First-principles data

At the HSE06 hybrid DFT level, ScCu2Zn10 [P-1] shows a near-Fermi-level density of states (DOS, window half-width ≈ 0.4 eV) of 0.292 states/eV per atom.
According to DFT-LDA, the point defect Pd(i)⁰ in AuCu3-type NpPd3 (supercell of 32 atoms) has a near-Fermi-level density of states (DOS, window half-width ≈ 0.4 eV) of 2.060 states/eV per atom, a total spin moment ms of the cell of 0.000 Bohr magnetons and a largest atomic spin magnetic moment of 3.218 Bohr magnetons.